Computed values

When Sc2Zn3O6 (R3m) is calculated with MGGAC, the calculated widest band gap in the vicinity of the Fermi level is 2.626 eV and the calculated HOMO-LUMO energy gap ΔEHL is 2.626 eV.
When the (11-20) surface plane of hexagonal SnCsSb (P63mc) (t_film = 9.0 Å) is calculated with HSE12s, the calculated Eg is 0.86 eV.